When AgTeCl (C2/m) is calculated with r²SCAN+rVV10, the volume-normalised absorption cross-section of a small spherical particle in water over 400–700 nm is 15 μm²/μm³ and the volume-normalised absorption cross-section of a small spherical particle in water over 700–1350 nm is 11 μm²/μm³.

When Zr4O5N2 (P1) is calculated with DFT-r2SCAN, the E_f is -3.12 eV per atom.